First-principles data

Compound & Space group & Theory & Result & experiment \\
\hline
Li2ScGaSe2Te2 & P1 & DFT-PBEsol & theoretical density 4.256 g/cm^3; mean NN distance 2.515 angstrom; a-axis lattice constant 6.990 angstrom; lattice constant b 6.992 angstrom; lattice constant c 8.822 angstrom; average Sc-site bond length (4 nearest neighbors) 2.719 angstrom & - \\
IrSbSe & P2$_1$/c & DFT-r2SCAN & theoretical density 10.41 g/cm^3; mean NN distance 2.551 angstrom; a-axis lattice constant 6.443 angstrom; lattice constant b 6.228 angstrom; lattice constant c 6.440 angstrom; cell angle beta (conventional cell) 104.1 ° & IrSbSe (pyrite type, P213): density = 11.04 g/cm³ (298 K, ordered, X-ray density) \\